Formula	Space group	Case	Method	Remark	(0/-2) charge transition level above the VBM at +2% biaxial strain in the (001) plane [eV]
hexagonal lanthana	P-3m1	N-on-O substitution neighboring a Zr-on-La substitution, most stable configuration of each charge state	hybrid DFT (HSE06)	its two charges lie on unlike sites or axes; it may have changed its form; not checked against measurements	4.706